Computed values

Fe13Si2 (space group P-1, no. 2) by r2SCAN, for the best-conducting or the mean polarisation (remark: above a zero of ε1 at 6.79 eV that is too damped to count) => lowest plasmon excitation energy (polarization-averaged or polarized along the best-conducting direction) 17.74 eV
Hg2Sr3 (space group P4/mbm, no. 127) by DFT-r2SCAN => K_0 25 GPa
Ga4LaRh (space group Cmcm, no. 63) by r2SCAN+rVV10 => ρ_calc 7.66 g/cc, signed distance to the hull of all other phases (positive above) 49 meV atom⁻¹, crystal binding energy relative to isolated atoms 4.40 eV/atom, total DOS at the Fermi energy 0.29 per eV per atom
N5Sc4Ta (space group C2/m, no. 12) by DFT-r2SCAN => formation enthalpy -2.0 eV/atom
Ag2MgSe4Si (space group I-42m, no. 121) by DFT-r2SCAN => formation enthalpy -0.6 eV/atom
calcite-type BO3V by r2SCAN+U, with HSE06's ε∞ => maximum zone-center phonon frequency with LO-TO splitting 1381 cm-1, largest principal refractive index 2.04
Ca3MoO6 (space group R-3, no. 148) by r2SCANh, of the electrons alone, at long wavelengths => Δn 0.044, refractive index 1.951
C2NiY(102) surface (space group Amm2, no. 38), non-spin-polarized by DFT-r2SCAN => E_surf 1.7 J/m^2